Simulation summary

* MgSc$_{2}$Se$_{2}$Te$_{2}$ (C2): DFT-PBEsol ΔE$_{f}$ -1.07 eV/atom